Calculated properties

Task: estimate the DFT (r2SCAN) result for YSc3Pd4 (space group P4/mmm).
Answer: distance between the nearest scandium and palladium atoms 2.85 Å and distance between the nearest yttrium and palladium atoms 2.95 Å

Task: estimate the r2SCAN+rVV10 result for LiRaAs (space group P6_3/mmc, #194).
Answer: distance between the nearest lithium and arsenic atoms 2.70 Å and distance between the nearest lithium and radium atoms 3.54 Å

Q: What does r2SCAN+rVV10 give for Cs2Ce2NpS6 (space group C2/m)?
A: The distance between the nearest neptunium and sulfur atoms is 2.72 Å, the distance between the nearest cerium and sulfur atoms is 2.85 Å and the distance between the nearest cesium and sulfur atoms is 3.52 Å.

Task: estimate the DFT (r2SCAN) result for Sr3Ni3Ga4 (space group R3m, #160).
Answer: distance between the nearest nickel and gallium atoms 2.35 Å and distance between the nearest strontium and nickel atoms 3.06 Å

Task: estimate the DFT (r2SCAN) result for SrCo4B4 (space group P4_2/n, #86).
Answer: shortest B–B distance 1.79 Å, distance between the nearest cobalt and boron atoms 1.98 Å and distance between the nearest strontium and boron atoms 2.79 Å

Task: estimate the r2SCAN+rVV10 result for KNpPo2 (space group R-3m).
Answer: distance between the nearest neptunium and polonium atoms 3.26 Å and distance between the nearest potassium and polonium atoms 3.56 Å

Q: What does r2SCAN+rVV10 give for C6H7BrN2O2 (space group Fdd2, #43)?
A: The distance between the nearest hydrogen and nitrogen atoms is 1.03 Å, the distance between the nearest carbon and hydrogen atoms is 1.08 Å, the distance between the nearest oxygen and nitrogen atoms is 1.23 Å, the shortest C–C distance is 1.38 Å and the distance between the nearest hydrogen and bromine atoms is 2.16 Å.

Q: What does DFT (r2SCAN) give for Y2Cu3Sn6 (space group I4mm, #107)?
A: The distance between the nearest copper and tin atoms is 2.47 Å, the shortest Sn–Sn distance is 2.90 Å and the distance between the nearest yttrium and copper atoms is 3.15 Å.

Q: What does r2SCAN+rVV10 give for NaBeScTe3 (space group Cmcm, #63)?
A: The distance between the nearest beryllium and tellurium atoms is 2.46 Å, the distance between the nearest scandium and tellurium atoms is 2.90 Å and the distance between the nearest sodium and tellurium atoms is 3.25 Å.

Task: estimate the r2SCAN+rVV10 result for CsAg2AuBr8 (space group P-1, #2).
Answer: shortest Br–Br distance 2.42 Å, distance between the nearest gold and bromine atoms 2.45 Å, distance between the nearest silver and bromine atoms 2.63 Å and distance between the nearest cesium and bromine atoms 3.74 Å

Task: estimate the DFT (r2SCAN) result for Lu(CO3)(OH) (space group P2_12_12_1, #19).
Answer: distance between the nearest hydrogen and oxygen atoms 0.97 Å, distance between the nearest carbon and oxygen atoms 1.27 Å and distance between the nearest lutetium and oxygen atoms 2.21 Å

Task: estimate the DFT (r2SCAN) result for Mn2Ge (space group P6_3/mmc, #194).
Answer: distance between the nearest manganese and germanium atoms 2.50 Å and shortest Mn–Mn distance 2.67 Å

Task: estimate the DFT (r2SCAN) result for Cu3ZnTe4 (space group P-43m, #215).
Answer: distance between the nearest copper and tellurium atoms 2.57 Å and distance between the nearest zinc and tellurium atoms 2.70 Å

Q: What does r2SCAN+rVV10 give for Ba6GaBr5 (space group C2/m, #12)?
A: The distance between the nearest barium and gallium atoms is 3.22 Å and the distance between the nearest barium and bromine atoms is 3.34 Å.

Task: estimate the DFT (r2SCAN) result for Hf4ZnC2Sb (space group P-6m2).
Answer: distance between the nearest hafnium and carbon atoms 2.28 Å, distance between the nearest hafnium and zinc atoms 2.95 Å and distance between the nearest hafnium and antimony atoms 3.00 Å

Task: estimate the DFT (r2SCAN) result for TbTmCu2O2Se2 (space group P4mm, #99).
Answer: distance between the nearest thulium and oxygen atoms 2.19 Å, distance between the nearest terbium and oxygen atoms 2.25 Å and distance between the nearest copper and selenium atoms 2.49 Å